DFT results

With RPBE, we obtain for the (10-13) surface of Sc2Hf3N4 (space group P-3m1) an adsorption energy of whole CO in RPBE of -2.46 eV.
Calculations on a BiSc2O(1 0 0) slab (space group P4/nmm, no. 129) with r2SCAN meta-GGA (remark: on (100), next to Sc) yield a barrier to splitting adsorbed H2 in r2SCAN of 0.05 eV, a transition-state energy for splitting H2 in r2SCAN of -0.42 eV and an energy of H2's fragments side by side in r2SCAN of -2.05 eV.
Calculations on Nb2LaO6 (space group C2/m, no. 12) with r2SCAN meta-GGA yield a bulk modulus of 134 GPa.
Calculations on the (001) surface of BaSm2S4 (space group Pnma) with band alignment in G0W0 (on r²SCAN's bands) (remark: about 1.5 eV less on a face of like energy; 4f levels left out) yield an ionisation energy by G0W0 of 6.93 eV, an electron affinity by G0W0 of 3.78 eV and a margin for making oxygen at pH 7 by G0W0 of 1.68 eV.
With r2SCAN meta-GGA, we obtain for an AlIrMg2(0001) slab (space group P6_3/mmc, no. 194) a surface energy of 0.91 J/m2.
Calculations on Li2SnS3 (space group C2/c) with the study of doping limits (r²SCAN+rVV10, against HSE06's band edges) yield a n-type doping limit below the conduction-band bottom of 0.00 eV, a p-type doping limit above the valence-band top of 0.78 eV and a higher doping limit of 0.78 eV.
With MS2, we obtain for PdBaSi (space group P2_13, no. 198) a magnetic moment of 0.00 μB/atom.
Calculations on interstitial N in Sc3PS2 (space group Immm) with r2SCAN meta-GGA yield a binding energy of one added N atom of -0.48 eV, a volume that one added N atom takes up of 11.5 Å³ and a change of the cell's net moment with one N atom added of 0.00 μB.